First-principles data

formula	symmetry	method	remark	result
ordered Zn0.5Cd0.5AlAsO	P21, no. 4	PBEsol0	-	G_VRH 30.74 GPa; E_VRH 82.53 GPa; ω_max(Γ) of the simulation cell 685.3 1/cm; energy relative to the composition-weighted average of ZnAlAsO and CdAlAsO in their Pca21 forms -2.179 meV per atom; ν (Hill average) 0.342; longitudinal acoustic velocity (polycrystalline average) 5.054 km s⁻¹
Eu2PdCuP2	P-6m2, no. 187	MACE-MPA-0 (machine-learned potential)	-	G_VRH 36.55 GPa; E_VRH 93.93 GPa; second-order elastic constant C11 149.0 GPa; second-order elastic constant C12 64.76 GPa; second-order elastic constant C13 43.11 GPa; second-order elastic constant C33 87.19 GPa
ZrNbRu	I4mm	PET-MAD-S 1.6 (machine-learned potential)	-	G_VRH 80.99 GPa; E_VRH 204.5 GPa; second-order elastic constant C11 276.9 GPa; second-order elastic constant C12 99.09 GPa; second-order elastic constant C13 83.46 GPa; second-order elastic constant C33 216.7 GPa
BeZnIBr3	P1, no. 1	rVV10	-	G_VRH 5.49 GPa; E_VRH 14.33 GPa; ω_max(Γ) of the simulation cell 455.6 1/cm; energy relative to the composition-weighted average of BeZnI4 and BeZnBr4 in their I222 forms 3.425 meV per atom; ν (Hill average) 0.305
IrCu3	P63/mmc, no. 194	MACE-MPA-0 (machine-learned potential)	-	G_VRH 49.71 GPa; E_VRH 135.7 GPa; second-order elastic constant C11 245.1 GPa; second-order elastic constant C12 154.9 GPa; second-order elastic constant C13 105.3 GPa; second-order elastic constant C33 286.4 GPa
FePdNi	I4mm, no. 107	EAM (force field)	-	G_VRH 40.50 GPa; E_VRH 111.4 GPa; second-order elastic constant C11 223.6 GPa; second-order elastic constant C12 96.94 GPa; second-order elastic constant C13 143.2 GPa; second-order elastic constant C33 146.9 GPa
La2InFeO6	R-3	SevenNet-l3i5 (machine-learned potential)	not the ground state	G_VRH 34.75 GPa; E_VRH 94.57 GPa; second-order elastic constant C11 201.1 GPa; second-order elastic constant C12 107.5 GPa; second-order elastic constant C13 58.13 GPa; second-order elastic constant C33 179.9 GPa
Cd7S2Te5	R3m	Stillinger-Weber (force field)	-	G_VRH 23.56 GPa; E_VRH 60.57 GPa; second-order elastic constant C11 80.35 GPa; second-order elastic constant C12 31.63 GPa; second-order elastic constant C13 28.75 GPa; second-order elastic constant C33 84.99 GPa
Sr3CaAu2Sb2	P-4m2	PET-OMAD-S (machine-learned potential)	-	G_VRH 23.98 GPa; E_VRH 60.74 GPa; ω_max(Γ) of the simulation cell 173.3 1/cm; energy relative to the composition-weighted average of Sr2AuSb and Ca2AuSb in their Fm-3m forms 7.702 meV per atom; ν (Hill average) 0.267; longitudinal acoustic velocity (polycrystalline average) 3.296 km s⁻¹
ordered Cs0.5K1.5AgSb	Pm, no. 6	GGA-PBEsol	-	G_VRH 8.16 GPa; E_VRH 21.31 GPa; ω_max(Γ) of the simulation cell 195.7 1/cm; energy relative to the composition-weighted average of K2AgSb and Cs2AgSb in their Cmcm forms 11.32 meV per atom; ν (Hill average) 0.305; longitudinal acoustic velocity (polycrystalline average) 2.631 km s⁻¹
ordered Ba0.5Sr0.5SO4	P-3m1, no. 164	GGA-PBEsol	-	G_VRH 20.01 GPa; E_VRH 53.23 GPa; second-order elastic constant C11 82.33 GPa; second-order elastic constant C12 41.05 GPa; second-order elastic constant C13 36.03 GPa; second-order elastic constant C33 78.61 GPa
B4P2BiSb	P-4m2, no. 115	GGA-PBEsol	-	G_VRH 99.60 GPa; E_VRH 236.3 GPa; second-order elastic constant C11 278.5 GPa; second-order elastic constant C12 27.45 GPa; second-order elastic constant C13 69.62 GPa; second-order elastic constant C33 238.5 GPa